DFT results

C4H4As8 (space group P21/c) by rVV10 (remark: doubtful) -> electron effective mass m* 0.66 m_e
ScHfAl4 (space group F-43m) by PET-OMAD-S (machine-learned potential) -> E_f -0.46 eV per atom